Simulation summary

At the PBEsol level, CaFe2P2 (I4/mmm) (on the lattice of BaFe2P2) shows an average nearest-neighbor distance of 2.414 Å and an average distance from the Ca site to its 22 nearest neighbors of 3.546 Å. According to PBE, CuAu-ordered AlGaN2 (P-4m2) has a V/N of 11 Å³ per atom. According to PBEsol, Y₂PbTiO₆ (R32, rhombohedral) has a V/N of 15 Å³ per atom. At the PBEsol level, PdNiGe (P6₃/mmc, hexagonal) shows a formation energy of -0.3 eV per atom.